Calculated properties

With r2SCAN, we obtain for a (112)-oriented surface of intermetallic La3Pd4Ga4 in Immm a surface energy σ of 1.06 J m-2.
Calculations on the (010) surface of HfTi2N2 in Immm with r2SCAN yield a surface energy σ of 1.94 J m-2.
With r2SCAN, we obtain for the (0001) surface of NaPd6Si4 in P-6m2 a surface energy σ of 1.22 J m-2.
Calculations on a (110)-oriented surface of Ca3Mg9Al8Si12O48 in C2 with r2SCAN (remark: may be polar) yield a surface energy σ of 1.94 J m-2.
Calculations on a (100)-oriented surface of tongbaite (Cr3C2) (treated as non-magnetic) with PBEsol yield a surface energy σ of 3.53 J m-2.
Calculations on a (301)-oriented surface of intermetallic Ca8Y in I4/mmm with r2SCAN yield a surface energy σ of 0.49 J m-2.
With r²SCAN+rVV10, we obtain for the (110) surface of MgAl2GeN4 in Pmn21 a surface energy σ of 2.26 J m-2.
Calculations on the (10-12) surface of InTi3N2 in P63/mmc with r2SCAN yield a surface energy σ of 1.68 J m-2.
With r2SCAN, we obtain for the (011) surface of NaLi3Nb8O22 in P1 (remark: perhaps lowered by a distortion) a surface energy σ of 0.89 J m-2.
With PBEsol, we obtain for a (101)-oriented surface of praseodymium nickel silicide (PrNiSi2) in Cmcm (treated as non-magnetic) a surface energy σ of 1.67 J m-2.
With r2SCAN, we obtain for a (10-11)-oriented surface of α-Zr2N2S a surface energy σ of 1.07 J m-2.
With r2SCAN, we obtain for a (-111)-oriented surface of RhSn8Ge15O48 in P1 a surface energy σ of 0.92 J m-2.